DFT results

Crystal & System & Theory & Remark & Result \\
\hline
α-cristobalite SiO2(101) with 4.9 single silanols per nm² & reaction O-GeF3* + H2O → O-GeF2(OH)* + HF (co-reactant's ligand exchange; following O-H* + GeF4 → O-GeF3* + HF; the grafted Ge is bonded to one O of the surface), 1.63 nm² cell & transition-state theory on rev-vdW-DF2//r2SCAN+rVV10 & r2SCAN+rVV10 missed its lab check on barriers; a higher saddle may lie on the way; the products lie above the transition state & log10 of the rate constant of crossing the barrier in s⁻¹ (from the adsorbed state, 400 °C) 10.0 \\
otherwise clean Ge(001)-(2×1) surface & reaction BCl* → B* + Cl* (decomposition of an adsorbed fragment; the group's Cl moves to a surface Ge atom that is bonded to its site) bridging neighbouring atoms of two dimers in one row (Ge and Ge), 2.56 nm² surface cell & transition-state theory on r2SCAN+rVV10 & this method missed its lab check on barriers; the reference surface relaxed to a lower form; the surface rearranged as it relaxed & log10 of the rate constant of crossing the barrier in s⁻¹ (300 °C) -0.2; log10 of the rate constant of crossing the barrier in s⁻¹ (400 °C) 1.7; log10 of the rate constant of crossing the barrier in s⁻¹ (500 °C) 3.1 \\
otherwise clean Si(001)-(2×1) surface & reaction Ge2H5* → GeH2* + GeH3* (decomposition of an adsorbed fragment; the group's GeH3 moves to a surface Si atom that is bonded to its site, and its Ge atom bonds to a surface Si atom that is bonded to its site) at neighbouring atoms of two dimers in one row (Si-Ge2H5 and Si-H), 2.36 nm² surface cell & transition-state theory on r2SCAN+rVV10 & this method missed its lab check on barriers; a state with two lone dangling bonds may have a lower, spin-polarized form; other bonds change too; the reference surface relaxed to a lower form & log10 of the rate constant of crossing the barrier in s⁻¹ (400 °C) 7.2; log10 of the rate constant of crossing the barrier in s⁻¹ (600 °C) 8.6; log10 of the rate constant of crossing the barrier in s⁻¹ (800 °C) 9.4; log10 of the rate constant of crossing the barrier in s⁻¹ (1000 °C) 10.0 \\
β-Si₃N₄(0001), surface coverage 6.0 OH nm⁻² and 6.0 NH nm⁻² & reaction O-H* + ZnEt2 → O-ZnEt* + C2H6 (first ligand exchange), 1.50 nm² surface cell & transition-state theory on r2SCAN+rVV10 & this method missed its lab check on barriers & log10 of the rate constant of crossing the barrier in s⁻¹ (from the adsorbed state, 100 °C) 3.8; log10 of the rate constant of crossing the barrier in s⁻¹ (from the adsorbed state, 200 °C) 5.7; log10 of the rate constant of crossing the barrier in s⁻¹ (from the adsorbed state, 300 °C) 7.0; log10 of the rate constant of crossing the barrier in s⁻¹ (from the adsorbed state, 400 °C) 7.9 \\